{"compound": "(Na, In)-codoped w-ZnO with Na on 4.17% and In on 4.17% of cation sites", "system": "zero stress, one Zn₄₄Na₂In₂O₄₈ special quasirandom structure (SQS), single-domain", "method": "r2SCAN+rVV10", "clamped-ion piezoelectric stress constant e33 [C/m2]": -0.63, "piezoelectric tensor component e33, internal-displacement contribution [C/m2]": 2.05, "C33 at fixed internal atomic coordinates [GPa]": 299}
{"compound": "hydrogenated amorphous silicon carbon nitride (SiCN:H) with 39 at.% H (model composition Si₃₆N₂₂C₂₈H₅₄)", "system": "reaction Si-CH3 + H2O → Si-OH + CH4 of one molecule with one Si-CH3 bond, one typical bond, r = 1.87 Å, θ(Si–C–X) = 110°/111°/113°, nearest neighbors of attacked Si: 2 N and 2 C, of leaving C: 3 H and 1 Si", "method": "r2SCAN+rVV10", "remark": "barely checked against measurements; the glass is a bond-switching model; probably about 0.2 eV too low, to judge by coupled cluster on molecules", "barrier height ΔE‡ relative to the infinitely separated molecule and glass [eV]": 1.85, "reaction barrier measured from the molecule's most stable state beside the bond [eV]": 2.52}
{"compound": "amorphous HfO2 with 6.7 OH per nm²", "system": "Hf atom (bonded to 4 F, and to 3 O of the surface) of intact adsorbed HfF4, coverage 0.84 per nm²", "method": "PBEsol ΔSCF on r2SCAN+rVV10 geometries", "remark": "its lab check passed, but had no case like this; one small patch, and a learned potential made the glass; its calibration, in a metal, may not carry over; less sure for a transition metal in a compound", "Hf 4f7/2 core ionization energy (relative to the vacuum level of the surface with no adsorbate, calibrated using one experimental peak) [eV]": 21.53}
{"compound": "intermediate species in the formation of RuH(O)₃(BH₂O) from RuO₄ and BH₃ by gas-phase addition", "system": "2S+1 = 1, both reactant-side and product-side bonds present", "method": "PBE0-D3(BJ)//ωB97X-D3(BJ) (ωB97X-V for some structures)", "remark": "not checked against measurements", "enthalpy relative to the separated reactants at 298 K [kJ/mol]": -50.8}
{"compound": "single Ni atom on freestanding 1H-WS₂ monolayer with two adjacent S column vacancies (four S atoms missing)", "system": "relaxed adsorption geometry", "method": "r2SCAN+rVV10", "remark": "this method missed its lab check", "out-of-plane distance from the centre plane of the sheet [angstrom]": 1.76}
{"compound": "phosphosilicate glass with one P to eight Si (modelled as Si32P4O74)", "system": "reaction Si-O + H2O → Si-OH + H-O of one molecule with one Si-O bond, at one 1.63 Å bond picked for a low transition state, with the attacked Si bonded to 4 O, and the leaving O to 2 Si at an angle of 126° to the bond", "method": "rev-vdW-DF2 on r2SCAN+rVV10 geometries", "remark": "not checked against measurements; the glass is a bond-switching model", "insertion energy of the intact molecule from the gas phase to a site beside the bond in the empty glass [eV]": -0.30}
{"compound": "Al₂Pt", "space_group": "#225", "system": "V_Pt–C complex, C adjacent to 8 Al", "method": "PBEsol on rescaled r2SCAN geometries", "remark": "not checked against measurements; a lower, broken-up form of the interstitial isn't counted", "ZPE-uncorrected E_bind(C_i–vacancy) with attraction taken as positive [eV]": 2.70, "zero-point-corrected vacancy binding energy E_bind of interstitial C (ZPE from r2SCAN, positive when binding is favorable) [eV]": 2.77}
{"compound": "gas-phase reaction SiCl4(NHMe2) → SiCl4 + HNMe2", "method": "ωB97M-V//PBE0-D3(BJ)", "remark": "not checked against measurements", "bond dissociation enthalpy at 298 K [kJ/mol]": 19.8, "ΔG (298 K, 1 bar) [kJ/mol]": -29, "ΔG (500 K, 1 bar) [kJ/mol]": -64, "ΔG (700 K, 1 bar) [kJ/mol]": -98}
{"compound": "[Ru(OH)₂(H₂O)₄]⁺(aq) = [Ru(OH)₃(H₂O)₃](aq) + H⁺(aq)", "method": "ωB97M-V/SMD//B3LYP-D4 with no outer waters and a literature proton hydration energy", "remark": "this method missed its lab check; the method's mean absolute error on like measurements is 4.1 log units", "pK_a at 25 °C": 6.6, "standard reaction free energy ΔG° at 25 °C [kJ/mol]": 37.8}
{"compound": "the reaction TaCl5* + H* → TaCl4* + HCl* on N-terminated ε-TaN(10-11)", "method": "rev-vdW-DF2", "remark": "this method missed its lab check; a much lower path may exist; probably too high; only an estimate, as no saddle converged; a reactant or product has no intact minimum", "barrier height from the separately adsorbed reactants [eV]": 2.29}
{"compound": "4H-SiC", "space_group": "#186", "system": "As-H pair (As_Si–Hᵢ), 4H polytype, charge 0, Cs symmetry, local vibrational mode: the highest of 3", "method": "PBEsol at r2SCAN's lattice", "ω_harm [cm⁻¹]": 1455}
{"compound": "Ni", "space_group": "Fm-3m", "system": "adsorbed atomic S on the (111) surface, unreconstructed, with the A step (close-packed, with a square microfacet), on the vicinal (557) surface with terraces 12.0 Å wide, one S per 7.3 Å of step, with S in the terrace's middle, in an fcc hollow, bonded to 3 Ni of the terrace", "method": "RPBE on rescaled PBEsol geometries", "local magnetic moment on S [μ_B]": 0.1}